compound & symmetry & functional & heat of formation [eV/atom] \\
\hline
Bi1 Cd1 Ge1 P1 & I2$_1$2$_1$2$_1$ & r2SCAN+D3(BJ) & 0.1 \\